Computed values

We ran rev-vdW-DF2 on dissociation of surface-bound cyclo[CH(SiCl)CHCHCHCH] into cyclo[CH(Si)CHCHCHCH]* and Cl* on TaSi2(10-12) terminated by Si (remark: not checked against measurements) and found that its reaction energy (each species adsorbed separately) is -0.50 eV. We ran optB88-vdW//r²SCAN+rVV10 on the reaction [C2H3O2]* + Ti(NMe2)4 → NMe2* + [C2H3O2]Ti(NMe2)3 (Ti(NMe2)4 = tetrakis(dimethylamido)titanium) at a full inhibitor layer of acetic acid (bound by AcOH + OH* → C2H3O2* + H2O; 3.4 per nm²), less one molecule per cell, on amorphous SiO2 with 4.1 OH/nm² (lateral cell area: 1.45 nm²) (remark: not checked against measurements; one patch of a glass that a learned potential made; the slab has a lower form) and found that its reaction energy (from the separated reactants to the adsorbed products) is -1.59 eV. We ran RPBE//rev-vdW-DF2 on the elementary step CH2CCH* + * → CHCCH* + H* on Mo(111) (remark: not checked against measurements) and found that its reaction energy (each species adsorbed separately) is -0.10 eV. When the reaction CH3C(CH)(CH3)NH2* → CH3C(CH)CH3* + NH2* on Cu(111) is calculated with optB88-vdW//rev-vdW-DF2 (remark: not checked against measurements), the reaction energy (each species adsorbed separately) is 0.15 eV. We ran RPBE//rev-vdW-DF2 on the surface reaction CH3NH2* → CH2NH2* + H* on the Si-terminated IrSi(011) surface (axes b < a < c) (remark: not checked against measurements) and found that its reaction energy (each species adsorbed separately) is 0.63 eV. We ran rev-vdW-DF2 on the reaction AlClI2* → AlClI* + I* on Al-terminated θ-CuAl2(001) (remark: this method puts whole depositions too far uphill) and found that its reaction energy (each species adsorbed separately) is 0.02 eV. When CHNH2* → CHNH* + H* on C49 TiSi2(021) (Si-terminated, a < c < b setting) is calculated with optB88-vdW//rev-vdW-DF2 (remark: not checked against measurements), the reaction energy (each species adsorbed separately) is -0.31 eV. When the splitting of cyclo[CH2CH2CHCHCH] into cyclopentadiene and atomic hydrogen on ruthenium (10-15) (all species adsorbed) is calculated with RPBE//rev-vdW-DF2 (remark: not checked against measurements), the reaction energy (each species adsorbed separately) is -0.36 eV. We ran rev-vdW-DF2 on CH3C(O)O* + O* → CH2C(O)O* + OH* on Rh(211) (remark: not checked against measurements) and found that its reaction energy (each species adsorbed separately) is 0.20 eV. We ran rev-vdW-DF2 on the reaction Al(CH3)2(Cp)* → Al(CH3)2* + (Cp)* on Al/Rh-terminated RhAl(110) (remark: this method puts whole depositions too far uphill) and found that its reaction energy (each species adsorbed separately) is 0.12 eV. When the reaction SiH2I2 → SiH2I* + I* on a-Si3N4 with 4.3 NH2/nm² and 4.3 NH/nm² (lateral cell area: 1.16 nm²) is calculated with ωB97M-V//r²SCAN+rVV10 (remark: not checked against measurements; its edge-sharing tetrahedra may be unusually reactive; one patch of a glass that a learned potential made; the slab has a lower form), the reaction energy (from the separated reactants to the adsorbed products) is -1.07 eV. We ran rev-vdW-DF2 on the elementary step ScI2* + H* → ScI* + HI* on Al/Sc-terminated Al3Sc(111) (remark: this method puts whole depositions too far uphill) and found that its reaction energy (each species adsorbed separately) is 2.61 eV. We ran r²SCAN+rVV10//rev-vdW-DF2 on the dissociation of adsorbed Al(N(CH3)2)Br into Al(N(CH3)2)* and Br* on Al-terminated γ-TiAl(110) (remark: this method puts whole depositions too far uphill; the slab's lower magnetic state isn't used) and found that its reaction energy (each species adsorbed separately) is 0.87 eV. When the reaction Mo(HN(CH3)2)(N(CH3)2)2N* → Mo(N(CH3)2)2N* + HN(CH3)2* on Mo/N-terminated β-Mo2N(001) is calculated with RPBE//rev-vdW-DF2 (remark: this method puts whole depositions too far uphill), the reaction energy (each species adsorbed separately) is -0.29 eV. We ran optB88-vdW//rev-vdW-DF2 on the reaction HI* → H* + I* on Al/Ni-terminated NiAl(110) precovered with 10.7 O per nm² (0.94 nm² cell) (remark: not checked against measurements; the surface itself rearranges; an adsorbed state may be short-lived) and found that its reaction energy (each species adsorbed separately) is -1.25 eV. When HCO* → CH* + O* on Ir(111) at a CH precoverage of 5.8 nm⁻² (simulation cell of 1.03 nm² in the surface plane) is calculated with optB88-vdW//rev-vdW-DF2 (remark: not checked against measurements), the reaction energy (each species adsorbed separately) is 0.38 eV. We ran rev-vdW-DF2 on C2H2_ad → 2 CH_ad on Co/Si-terminated CoSi(100) (remark: not checked against measurements) and found that its reaction energy (each species adsorbed separately) is 0.08 eV. When CH3CH(CH3)NH(ads) → CH3CH(CH3)N(ads) + H(ads) on Si-terminated NiSi2(111) is calculated with rev-vdW-DF2 (remark: not checked against measurements), the reaction energy (each species adsorbed separately) is 0.97 eV. When the reaction SiI* → I* + Si* on Si-terminated hexagonal MoSi2(10-11) is calculated with RPBE//rev-vdW-DF2 (remark: not checked against measurements; the surface itself rearranges), the reaction energy (each species adsorbed separately) is -0.12 eV. We ran optB88-vdW//rev-vdW-DF2 on the reaction Ta(N(CH3)2)5(NH)* → Ta(N(CH3)2)5* + NH* on N-terminated ε-TaN(10-11) (remark: this method puts whole depositions too far uphill) and found that its reaction energy (each species adsorbed separately) is -0.68 eV. When the ligand transfer F* + Sn(acac)2 → acac* + SnF(acac), which hands acac to the added Al atom (originally bonded to 5 F) on α-AlF3(01-12) with one added AlF3 unit (1.92 nm² cell) is calculated with rev-vdW-DF2//r²SCAN+rVV10 (remark: not checked against measurements; the product has a lower form), the reaction energy (from the separated reactants to the separated products) is -0.46 eV and the desorption energy of the gaseous product is 1.48 eV. We ran rev-vdW-DF2//r²SCAN+rVV10 on the reaction MoCl5 → MoCl4* + Cl* at a full inhibitor layer of benzenethiol (bound by PhSH → C6H5S* + ½ H2; 2.8 per nm²), less one molecule per cell, on bare TiN(100) (1.78 nm² cell) (remark: not checked against measurements; the inhibitors move aside, over an unknown barrier) and found that its reaction energy (from the separated reactants to the adsorbed products) is -4.11 eV. We ran optB88-vdW//r²SCAN+rVV10 on the reaction O-H* + Ru(EtCp)2 → O-Ru(EtCp)* + EtCpH (Ru(EtCp)2 = bis(ethylcyclopentadienyl)ruthenium) at a full inhibitor layer of trimethoxy(propyl)silane (bound by Si(nPr)(OMe)3 + H* → SiC5H13O2* + CH4O; 2.0 per nm²), less one molecule per cell, on amorphous WO3 slab with a surface OH density of 4.1 per nm², modeling the native oxide on tungsten (lateral cell area: 1.46 nm²) (remark: not checked against measurements; one patch of a glass that a learned potential made) and found that its reaction energy (from the separated reactants to the adsorbed products) is -0.47 eV and its reaction energy (from the separated reactants to the separated products) is 0.69 eV. When CHCHCHC* → CHCHC* + CH* on Si-terminated Mo3Si(110) is calculated with optB88-vdW//rev-vdW-DF2 (remark: not checked against measurements), the reaction energy (each species adsorbed separately) is 0.14 eV.